{"formula": "Sr2SbVO6", "sg": "Amm2, orthorhombic", "xc": "PET-OMat-S (machine-learned potential)", "isotropic shear modulus μ (Hill approximation) [GPa]": 32.24, "E_Hill [GPa]": 83.91, "frequency of the highest optical mode at Γ in the computed cell [cm-1]": 790.0, "polycrystalline Poisson's ratio ν (Hill average)": 0.301, "isotropic aggregate V_P [km/s]": 4.991, "polycrystalline transverse sound velocity [km/s]": 2.660}
{"formula": "ordered Sn0.5Si0.25Ge0.25O2", "sg": "Pmmm, orthorhombic", "xc": "BLYP", "remark": "doubtful", "isotropic shear modulus μ (Hill approximation) [GPa]": 76.30, "E_Hill [GPa]": 197.0, "polycrystalline Poisson's ratio ν (Hill average)": 0.291, "isotropic aggregate V_P [km/s]": 6.802, "polycrystalline transverse sound velocity [km/s]": 3.694, "Debye characteristic temperature from elastic data [K]": 543.1}
{"formula": "ordered Sn0.75Si0.25O2", "sg": "P2, monoclinic", "xc": "MACE-MPA-0 (machine-learned potential)", "isotropic shear modulus μ (Hill approximation) [GPa]": 94.38, "E_Hill [GPa]": 244.8, "frequency of the highest optical mode at Γ in the computed cell [cm-1]": 735.4, "mixing energy relative to SnO2 and SiO2 in the Pbcn structure [meV per atom]": 55.50, "polycrystalline Poisson's ratio ν (Hill average)": 0.297, "isotropic aggregate V_P [km/s]": 7.161}
{"formula": "ordered GaTe0.5Se0.5", "sg": "P63mc, hexagonal", "xc": "PET-MAD-S 1.6+D3(BJ) (machine-learned potential)", "isotropic shear modulus μ (Hill approximation) [GPa]": 18.23, "E_Hill [GPa]": 45.17, "elastic tensor component C11 [GPa]": 84.42, "elastic tensor component C12 [GPa]": 21.39, "elastic tensor component C13 [GPa]": 9.91, "elastic tensor component C33 [GPa]": 35.15}
{"formula": "Na6ZnSe3S", "sg": "P63mc, hexagonal", "xc": "PET-OMat-S (machine-learned potential)", "isotropic shear modulus μ (Hill approximation) [GPa]": 11.40, "E_Hill [GPa]": 29.91, "elastic tensor component C11 [GPa]": 43.22, "elastic tensor component C12 [GPa]": 23.17, "elastic tensor component C13 [GPa]": 16.78, "elastic tensor component C33 [GPa]": 39.84}
{"formula": "ordered MgGe0.5Si0.5N2", "sg": "Pc, monoclinic", "xc": "PET-MAD-S 1.6 (machine-learned potential)", "isotropic shear modulus μ (Hill approximation) [GPa]": 100.9, "E_Hill [GPa]": 251.6}
{"formula": "ordered Cd0.75Hg0.25S0.25Te0.5Se0.25", "sg": "Cm, monoclinic", "xc": "PBEsol", "isotropic shear modulus μ (Hill approximation) [GPa]": 14.02, "E_Hill [GPa]": 38.26, "frequency of the highest optical mode at Γ in the computed cell [cm-1]": 246.4, "mixing energy relative to Cd3HgSTe3 and Cd3HgSSe3 in the R3m structure [meV per atom]": 7.402, "polycrystalline Poisson's ratio ν (Hill average)": 0.364, "isotropic aggregate V_P [km/s]": 3.253}
{"formula": "ordered Sn0.5Ge0.5Se0.5Te0.5", "sg": "R3m, rhombohedral", "xc": "PET-OMAD-S (machine-learned potential)", "isotropic shear modulus μ (Hill approximation) [GPa]": 24.05, "E_Hill [GPa]": 60.06, "elastic tensor component C11 [GPa]": 80.19, "elastic tensor component C12 [GPa]": 23.23, "elastic tensor component C13 [GPa]": 26.85, "elastic tensor component C33 [GPa]": 50.84}
{"formula": "ordered Ta0.75Nb0.25C", "sg": "C2/m, monoclinic", "xc": "PET-MAD-S 1.6 (machine-learned potential)", "isotropic shear modulus μ (Hill approximation) [GPa]": 137.8, "E_Hill [GPa]": 348.7, "polycrystalline Poisson's ratio ν (Hill average)": 0.266, "isotropic aggregate V_P [km/s]": 5.823, "polycrystalline transverse sound velocity [km/s]": 3.289, "Debye characteristic temperature from elastic data [K]": 487.6}
{"formula": "YSc2N3", "sg": "Immm, orthorhombic", "xc": "PBEsol", "isotropic shear modulus μ (Hill approximation) [GPa]": 145.7, "E_Hill [GPa]": 349.7, "polycrystalline Poisson's ratio ν (Hill average)": 0.200, "isotropic aggregate V_P [km/s]": 8.826, "polycrystalline transverse sound velocity [km/s]": 5.405, "Debye characteristic temperature from elastic data [K]": 770.6}
{"formula": "ordered In0.4Al0.6P0.4As0.6", "sg": "R3m, rhombohedral", "xc": "PET-OMat-S (machine-learned potential)", "isotropic shear modulus μ (Hill approximation) [GPa]": 34.53, "E_Hill [GPa]": 87.64, "elastic tensor component C11 [GPa]": 114.3, "elastic tensor component C12 [GPa]": 39.98, "elastic tensor component C13 [GPa]": 33.41, "elastic tensor component C33 [GPa]": 126.9}
{"formula": "TlInTe5", "sg": "I-4, tetragonal", "xc": "MACE-MPA-0 (machine-learned potential)", "isotropic shear modulus μ (Hill approximation) [GPa]": 7.67, "E_Hill [GPa]": 19.39, "frequency of the highest optical mode at Γ in the computed cell [cm-1]": 160.7, "mixing energy relative to In2Te5 and Tl2Te5 in the I4/m structure [meV per atom]": 3.859, "polycrystalline Poisson's ratio ν (Hill average)": 0.263, "isotropic aggregate V_P [km/s]": 1.949}
{"formula": "RuCuAl4", "sg": "I422, tetragonal", "xc": "PET-OMAD-S (machine-learned potential)", "isotropic shear modulus μ (Hill approximation) [GPa]": 28.85, "E_Hill [GPa]": 78.83, "elastic tensor component C11 [GPa]": 133.3, "elastic tensor component C12 [GPa]": 125.4, "elastic tensor component C13 [GPa]": 50.18, "elastic tensor component C33 [GPa]": 169.7}
{"formula": "ordered Co2Hf0.5Zr0.5Si1.5Ge0.5", "sg": "Amm2, orthorhombic", "xc": "MACE-MPA-0 (machine-learned potential)", "isotropic shear modulus μ (Hill approximation) [GPa]": 91.26, "E_Hill [GPa]": 234.4, "frequency of the highest optical mode at Γ in the computed cell [cm-1]": 445.9, "mixing energy relative to Co4HfZrSi4 and Co4HfZrGe4 in the Cmmm structure [meV per atom]": 0.411}
{"formula": "Ga4Al2P3N3", "sg": "C222, orthorhombic", "xc": "PET-OMAD-S+D3(BJ) (machine-learned potential)", "isotropic shear modulus μ (Hill approximation) [GPa]": 65.11, "E_Hill [GPa]": 166.6, "frequency of the highest optical mode at Γ in the computed cell [cm-1]": 616.3, "mixing energy relative to Ga2AlN3 and Ga2AlP3 in the I-4m2 structure [meV per atom]": 151.1, "polycrystalline Poisson's ratio ν (Hill average)": 0.279, "Vickers hardness predicted by an empirical model [GPa]": 9.832}
{"formula": "ordered Ta0.5Nb0.5Te4", "sg": "P422, tetragonal", "xc": "PBE", "remark": "doubtful", "isotropic shear modulus μ (Hill approximation) [GPa]": 19.48, "E_Hill [GPa]": 48.71, "elastic tensor component C11 [GPa]": 62.30, "elastic tensor component C12 [GPa]": 25.86, "elastic tensor component C13 [GPa]": 7.45, "elastic tensor component C33 [GPa]": 86.91}
{"formula": "Ta5Sb3As", "sg": "Cm, monoclinic", "xc": "PET-OMAD-S (machine-learned potential)", "isotropic shear modulus μ (Hill approximation) [GPa]": 66.58, "E_Hill [GPa]": 167.6, "frequency of the highest optical mode at Γ in the computed cell [cm-1]": 239.7, "mixing energy relative to Ta5As4 and Ta5Sb4 in the I4/m structure [meV per atom]": 1.817, "polycrystalline Poisson's ratio ν (Hill average)": 0.259, "isotropic aggregate V_P [km/s]": 4.049}
{"formula": "vacancy-ordered double perovskite rubidium hexachlorostannate(IV)", "xc": "PBE", "isotropic shear modulus μ (Hill approximation) [GPa]": 5.11, "E_Hill [GPa]": 13.11, "elastic tensor component C11 [GPa]": 15.25, "elastic tensor component C12 [GPa]": 7.43, "elastic tensor component C44 [GPa]": 6.12, "polycrystalline Poisson's ratio ν (Hill average)": 0.282}
{"formula": "ordered HgS0.5Te0.25Se0.25", "sg": "Pm, monoclinic", "xc": "PBEsol", "remark": "doubtful", "isotropic shear modulus μ (Hill approximation) [GPa]": 12.68, "E_Hill [GPa]": 35.13, "polycrystalline Poisson's ratio ν (Hill average)": 0.385, "isotropic aggregate V_P [km/s]": 2.948, "polycrystalline transverse sound velocity [km/s]": 1.274, "Debye characteristic temperature from elastic data [K]": 140.3}
{"formula": "ordered InSe0.5S0.5", "sg": "R3m, rhombohedral", "xc": "PET-OMat-S+D3(BJ) (machine-learned potential)", "isotropic shear modulus μ (Hill approximation) [GPa]": 13.96, "E_Hill [GPa]": 35.99, "elastic tensor component C11 [GPa]": 72.49, "elastic tensor component C12 [GPa]": 21.74, "elastic tensor component C13 [GPa]": 12.64, "elastic tensor component C33 [GPa]": 35.71}
{"formula": "ordered W0.5Mo0.5SSe", "sg": "Pm, monoclinic", "xc": "PBE+D3(BJ)", "isotropic shear modulus μ (Hill approximation) [GPa]": 45.39, "E_Hill [GPa]": 109.0, "polycrystalline Poisson's ratio ν (Hill average)": 0.200}
{"formula": "NiPt3GeSi3", "sg": "Pm, monoclinic", "xc": "SevenNet-0 (machine-learned potential)", "isotropic shear modulus μ (Hill approximation) [GPa]": 31.84, "E_Hill [GPa]": 89.50, "frequency of the highest optical mode at Γ in the computed cell [cm-1]": 327.8, "mixing energy relative to Pt4GeSi3 and Ni4GeSi3 in the Pm structure [meV per atom]": -10.97}
{"formula": "NbCoCu", "sg": "Imma", "xc": "MACE-MPA-0 (machine-learned potential)", "isotropic shear modulus μ (Hill approximation) [GPa]": 72.91, "E_Hill [GPa]": 195.7, "polycrystalline Poisson's ratio ν (Hill average)": 0.342}
{"formula": "CrReO4", "sg": "P-43m, cubic", "xc": "PET-OMat-S (machine-learned potential)", "isotropic shear modulus μ (Hill approximation) [GPa]": 18.97, "E_Hill [GPa]": 47.12, "elastic tensor component C11 [GPa]": 43.56, "elastic tensor component C12 [GPa]": 23.90, "elastic tensor component C44 [GPa]": 29.40, "polycrystalline Poisson's ratio ν (Hill average)": 0.242}
{"formula": "In3PAs2", "sg": "C2221, orthorhombic", "xc": "SevenNet-0 (machine-learned potential)", "isotropic shear modulus μ (Hill approximation) [GPa]": 19.69, "E_Hill [GPa]": 51.77, "polycrystalline Poisson's ratio ν (Hill average)": 0.314, "Vickers hardness predicted by an empirical model [GPa]": 2.974, "isotropic aggregate V_P [km/s]": 3.765, "polycrystalline transverse sound velocity [km/s]": 1.960}
{"formula": "Rh2Co3CuNi2", "sg": "Fmm2, orthorhombic", "xc": "PET-OMat-S (machine-learned potential)", "isotropic shear modulus μ (Hill approximation) [GPa]": 79.83, "E_Hill [GPa]": 208.7, "frequency of the highest optical mode at Γ in the computed cell [cm-1]": 297.6, "mixing energy relative to RhCo2Ni and RhCu2Ni in the Pmm2 structure [meV per atom]": 43.55}
{"formula": "ordered ZnS0.625Se0.375", "sg": "P3m1, trigonal", "xc": "MACE-MPA-0 (machine-learned potential)", "isotropic shear modulus μ (Hill approximation) [GPa]": 29.24, "E_Hill [GPa]": 76.08, "elastic tensor component C11 [GPa]": 104.8, "elastic tensor component C12 [GPa]": 49.24, "elastic tensor component C13 [GPa]": 35.48, "elastic tensor component C33 [GPa]": 123.7}
{"formula": "Hf5CPN3", "sg": "Cm", "xc": "PET-OMat-S (machine-learned potential)", "isotropic shear modulus μ (Hill approximation) [GPa]": 123.3, "E_Hill [GPa]": 310.9, "frequency of the highest optical mode at Γ in the computed cell [cm-1]": 605.2, "mixing energy relative to Hf5CN4 and Hf5CP4 in the I4/m structure [meV per atom]": 162.8, "polycrystalline Poisson's ratio ν (Hill average)": 0.261, "isotropic aggregate V_P [km/s]": 5.550}
{"formula": "LiMg3Ag4", "sg": "Im-3m, cubic", "xc": "PET-OMat-S (machine-learned potential)", "isotropic shear modulus μ (Hill approximation) [GPa]": 22.09, "E_Hill [GPa]": 58.73, "frequency of the highest optical mode at Γ in the computed cell [cm-1]": 289.9, "mixing energy relative to MgAg and LiAg in the Pm-3m structure [meV per atom]": -2.946, "polycrystalline Poisson's ratio ν (Hill average)": 0.329}
{"formula": "Hg2ZnS3", "sg": "Imm2, orthorhombic", "xc": "Stillinger-Weber (force field)", "isotropic shear modulus μ (Hill approximation) [GPa]": 20.77, "E_Hill [GPa]": 56.72, "frequency of the highest optical mode at Γ in the computed cell [cm-1]": 434.0, "polycrystalline Poisson's ratio ν (Hill average)": 0.365, "isotropic aggregate V_P [km/s]": 3.818, "polycrystalline transverse sound velocity [km/s]": 1.759}
{"formula": "gallium(III) arsenide", "experiment": "shear modulus 47 GPa (polycrystal, 298 K), Young's modulus 118 GPa, C11 119 GPa (zincblende, 300 K, recommended value), C12 53.4 GPa (300 K), C44 59.9 GPa (zincblende, single crystal, 77 K), Poisson's ratio 0.29 (sphalerite)", "xc": "revPBE", "isotropic shear modulus μ (Hill approximation) [GPa]": 36.85, "E_Hill [GPa]": 89.45, "elastic tensor component C11 [GPa]": 87.74, "elastic tensor component C12 [GPa]": 34.28, "elastic tensor component C44 [GPa]": 45.68, "polycrystalline Poisson's ratio ν (Hill average)": 0.214}
{"formula": "Ta3GeSi5", "sg": "C2, monoclinic", "xc": "PET-MAD-S 1.6 (machine-learned potential)", "isotropic shear modulus μ (Hill approximation) [GPa]": 133.8, "E_Hill [GPa]": 315.1}